DFT results

formula	symmetry	system	method	total spin moment per cell [Bohr magnetons]	max. atomic spin moment ms [Bohr magnetons]
monoclinic SrGeP2O8	C2/m	substitutional silicon on the phosphorus site (Si_P), 1 out of 8	r²SCAN	1	0.556